crystal & space group & case & theory & remark & surface energy per unit area [J m⁻²] \\
\hline
Cu$_{2}$NiO$_{4}$ (100) & C2/m & - & r²SCAN & - & 0.21 \\
KGd$_{2}$H$_{2}$S$_{2}$ (0001) & P6$_{3}$/mmc & - & r²SCAN & - & 0.57 \\
ZnTiN2 & Pna21 & (100) surface & r2SCAN+rVV10 & - & 1.94 \\
Sr$_{2}$Ag$_{5}$Sn$_{3}$ (101) & Ibam & - & r²SCAN & - & 0.65 \\
Ba$_{8}$Pt$_{3}$Bi$_{3}$ (10$\bar{1}$0) & R3 & - & r2SCAN+rVV10 & - & 0.54 \\
Mg$_{2}$Pt$_{4}$Ge (001) & P4/mmm & - & r²SCAN & - & 1.10 \\
NiIr2 & Immm & (011) surface, no spin & r²SCAN & - & 2.76 \\
LiAl$_{16}$Te$_{8}$S$_{16}$ (110) & Cm & - & r²SCAN & perhaps lowered by a distortion & 0.48 \\
rhombohedral indium(II) selenide (01$\bar{1}$8) & - & - & r2SCAN+rVV10 & may be polar & 0.54 \\
Nb$_{3}$Sb (100) & Pm$\bar{3}$n & - & r²SCAN & - & 2.16 \\
KSn$_{2}$I$_{4}$Br (213) & I4/mcm & - & r²SCAN & - & 0.10 \\
RbAg$_{7}$Bi$_{8}$F$_{32}$ (102) & P4/mmm & - & r²SCAN & - & 0.38 \\
KLaO2 & R-3m & (0001) surface & r²SCAN & - & 0.62 \\
Sc4Cu7Be & P-3m1 & (01-11) surface & r²SCAN & - & 1.65 \\
Ta$_{2}$Co$_{2}$GeSi (101) & I$\bar{4}$2d & spin polarisation off & r²SCAN & may be polar & 2.97 \\
Mn$_{2}$Co$_{11}$Pt$_{7}$ (001) & P$\bar{1}$ & - & r²SCAN & - & 1.63 \\